First-principles data

| formula | space group | system | functional | remark | result |
|---|---|---|---|---|---|
| hexagonal Ru | No. 194 | indium on the ruthenium sublattice at the γus configuration for (0001) slip by 1/3[1-100] | r2SCAN | - | Bader charge of In (on the site nearest the fault plane) 0.55 e; distance from In to its nearest atom (on the site nearest the fault plane) 2.695 Å; Bader charge of In (far from the fault) 0.58 e; distance from In to its nearest atom (far from the fault) 2.726 Å; relaxation volume (far from the fault) 5.6 Å³ |
| bixbyite In2O3 | Ia-3 | Pb on In's site, charge +1, on the In site with 6 O at 2.13 to 2.23 Å, atom: In with 6 O at 2.11 to 2.26 Å, 3.4 Å from the defect | r2SCAN | - | Bader charge of In (ground state) 1.93 e; change in the Bader charge of In (from the perfect crystal) 0.00 e |
| an extra In atom in hydrogenated amorphous silicon carbonitride (SiCN:H) with 39% H | - | charge 0, mean over cells' lowest sites | r2SCAN | the glass is a bond-switching model | Bader charge of In 0.26 e; net spin moment 1 μB |
| one In atom on free-standing monolayer 1T-TiS2 with one S vacancy in the upper face | - | where it lands from above | r2SCAN+rVV10 | - | Bader charge of In 0.70 e; Hirshfeld moment of In 0.04 μB; net spin moment 3 μB; shortest In-S distance 2.82 Å |
| InGaZnO4 (amorphous, bare surface) | - | surface In atom (bonded to 3 O, and to C of the adsorbate; 0.5 Å below the adsorbate-free surface's top heavy atom) beside reacted (3-dimethylaminopropyl)dimethylindium (split into C6H15InN (on O) and CH3 (on In)), adsorption density 0.86 nm⁻² | r2SCAN on r2SCAN+rVV10 geometries | one small patch, and a learned potential made the glass; other products may be lower | Bader charge of In (ground state) 1.65 e; Bader charge of In (with the core hole, counting its charge) 2.07 e |
| excess In atom dissolved in porous OSG (SiCOH) at two methyl groups per three Si | - | charge state 0, averaged over the lowest-energy site in each cell | r2SCAN | the glass is a bond-switching model | Bader charge of In 0.12 e; net spin moment 1 μB |
| extra In atom in borosilicate glass with four B to 15 Si | - | charge state +2, averaged over the lowest-energy site in each cell | r2SCAN | the glass is a bond-switching model | Bader charge of In 1.51 e; net spin moment 1 μB |
| silanol-terminated SiO2 (α-cristobalite, (101) face) with 4.9 single ≡Si–OH sites per nm² | - | In atom (bonded to 3 Cl, and to O of the surface) of intact adsorbed InCl3, adsorption density 0.61 nm⁻² | r2SCAN on r2SCAN+rVV10 geometries | - | Bader charge of In (ground state) 1.69 e; Bader charge of In (with the core hole, counting its charge) 2.08 e; adsorbate's gain of Bader electrons with the core hole (which overstates the charge transfer) 0.11 |
| extra indium atom in fluorosilicate glass (SiOF) with F content of 7% | - | charge state 0, averaged over the lowest-energy site in each cell | r2SCAN | the glass is a bond-switching model | Bader charge of In 0.19 e; net spin moment 1 μB |
| bare InP(110) | - | surface In atom (bonded to 3 P, and to C of the adsorbate; 0.1 Å below the adsorbate-free surface's top heavy atom) beside reacted GaMe3 (split into C2H6Ga (on P) and CH3 (on In)), coverage 0.68 per nm² | r2SCAN on r2SCAN+rVV10 geometries | other products may be lower | Bader charge of In (ground state) 1.01 e; Bader charge of In (with the core hole, counting its charge) 1.21 e |
| CuAu-type As2GaIn | - | arsenic-on-indium antisite, In and Ga in alternate (001) planes (the real alloy is mostly random), charge +2, atom: In with 4 As at 2.61 to 2.68 Å, 4.2 Å from the defect | r2SCAN | - | Bader charge of In (ground state) 0.70 e; change in the Bader charge of In (from the perfect crystal) -0.01 e |
| one In atom on suspended single-layer 1H-MoSe2 with one O substituting for Se on the upper side | - | relaxed adsorption geometry, approach from above | r2SCAN+rVV10 | - | Bader charge of In 0.79 e; shortest In-O distance 2.24 Å |